First-principles data

AsTe (P63/mmc, no. 194) (initially NiAs-type) was studied in r2SCAN+D3(BJ) (remark: doubtful), where its energy difference ΔE vs. the rock salt (B1) structure equals 114.9 meV atom⁻¹. Within optB88-vdW, germanium telluride (F-43m, no. 216) is found to have an energy difference ΔE vs. the rock salt (B1) structure of 264.6 meV atom⁻¹. Within PBE+D3, wurtzite lithium chloride is found to have an energy difference ΔE vs. the rock salt (B1) structure of 21.51 meV atom⁻¹. Within DFT (r2SCAN), AgCl (P63mc) (remark: doubtful: it includes the strain energy of another functional's geometry) is found to have an energy difference ΔE vs. the rock salt (B1) structure of 51.19 meV atom⁻¹. Within WC, scandium nitride (P63/mmc, no. 194) is found to have an energy difference ΔE vs. the rock salt (B1) structure of 350.4 meV atom⁻¹.